Ru in Fm3̄m, in tension along [211], other stresses relaxed / DFT (r2SCAN) (remark: past the first instability in r2SCAN) / strain energy at 20% tensile strain 524.5 meV atom⁻¹ / strain energy at 21.2% tensile strain 570.2 meV atom⁻¹ / strain energy at 22.5% tensile strain 614.3 meV atom⁻¹